In2Ga2AlP5 (Imm2)
functional: PET-OMAD-S+D3(BJ) (machine-learned potential)
Debye temperature derived from elastic moduli: 352.9 K

Zr4Si7Ge (Cm)
functional: PBEsol
polycrystalline longitudinal sound velocity: 7.064 km s⁻¹
transverse elastic wave velocity in the polycrystal: 4.317 km s⁻¹
Debye temperature derived from elastic moduli: 557.7 K